Computed values

compound, space group, system, method, surface formation energy [J m⁻²]
La2Cu2Al, C2/c, (101) surface, DFT (r2SCAN), 0.92
NdCrB4 (101), Pbam, -, DFT (r2SCAN), 2.53
Cu2CdSiSe4, Pmn21, (120) surface, r2SCAN+rVV10, 0.37
Na4Ge2Te5, P-1, (100) surface, DFT (r2SCAN), 0.20
TlNbO4 (11-1), P2/c, -, DFT (r2SCAN), 0.81
Sb2I2F11 (010), C2, -, r2SCAN+rVV10, 0.15
AgZn2AlS4 (101), I-42m, -, DFT (r2SCAN), 0.57
SrPd2Bi2 (010), P2_1/m, -, r2SCAN+rVV10, 0.80
Li2CdTiO4, I-42m, (114) surface, DFT (r2SCAN), 1.08
Sr3Ag4Ga4 (001), Immm, -, DFT (r2SCAN), 0.80
Ga4SnSb2Se (110), I-4, -, DFT (r2SCAN), 0.67
Zr5O2N (110), C2/c, -, DFT (r2SCAN), 1.84
Ca5Si2N6 (11-2), C2/c, -, DFT (r2SCAN), 1.12
KCuO (110), I4/mmm, -, r2SCAN+U, 0.29
NbPdSi (210), Pnma, -, DFT (r2SCAN), 1.97
TbMn6Ge6 (20-21), P6/mmm, -, DFT (r2SCAN), 1.40
monazite lanthanum phosphate (010), -, -, DFT (r2SCAN), 0.63
Cu2Ga2Se3S (110), C2, -, r2SCAN+rVV10, 0.62
CaCu5 (20-21), P6/mmm, -, DFT (r2SCAN), 1.34
BaYCuS3 (011), Cmcm, -, r2SCAN+rVV10, 0.74
Ir2Ge3, R-3c, (11-23) surface, DFT (r2SCAN), 1.18
La3ZnGe3 (001), Imm2, -, DFT (r2SCAN), 0.63
Sc7Ge2Te2 (001), Imm2, -, DFT (r2SCAN), 0.96
Y3HgTe2 (103), Immm, -, r2SCAN+rVV10, 0.77